{"compound": "Pb2Fe3O8", "space_group": "C2/m", "method": "r2SCAN", "theoretical density [g/cc]": 7.33, "energy above the convex hull of competing phases [meV atom⁻¹]": 84, "atomisation energy per atom [eV per atom]": 4.59, "N(E_F) [per eV per atom]": 0.20}
{"compound": "MnFeSi", "space_group": "P-62m", "method": "r2SCAN", "total magnetic moment per atom [μB/atom]": 1.66}
{"compound": "NaO3", "space_group": "Imm2", "method": "HSE06", "calculated E_g^dir [eV]": 3.48, "theoretical density [g/cc]": 2.17}
{"compound": "HfCo2Be", "space_group": "Fm-3m", "method": "r2SCAN", "formation energy from the elements [eV per atom]": -0.19}
{"compound": "Li3MnH6", "space_group": "R3", "method": "r2SCAN", "formation energy from the elements [eV per atom]": -0.26}
{"compound": "CaFeCo2B2", "space_group": "Cmmm", "method": "r2SCAN", "total magnetic moment per atom [μB/atom]": 0.34}
{"compound": "LiReO4", "space_group": "P63mc", "method": "PBE", "total magnetic moment per atom [μB/atom]": 0.00}
{"compound": "AgCrF5", "space_group": "C2/c", "method": "r2SCAN", "total magnetic moment per atom [μB/atom]": 0.29}